{"compound": "Ag3 Sc2 Zn4", "space_group": "P-3m1", "method": "r2SCAN", "width of the hyperbolic frequency range [eV]": 0.00, "mean interband ε″ (800–2500 nm)": 36}
{"compound": "Y3NiHg2In3", "space_group": "P-62m", "method": "r2SCAN", "width of the hyperbolic frequency range [eV]": 0.07, "mean interband ε″ (800–2500 nm)": 34}
{"compound": "Ca2AgAu4Ge3", "space_group": "P-4m2", "method": "r2SCAN", "width of the hyperbolic frequency range [eV]": 0.00, "mean interband ε″ (800–2500 nm)": 31}
{"compound": "Al2 Cu5 Fe1", "space_group": "P4/mmm", "method": "r2SCAN", "width of the hyperbolic frequency range [eV]": 0.00, "mean interband ε″ (800–2500 nm)": 32}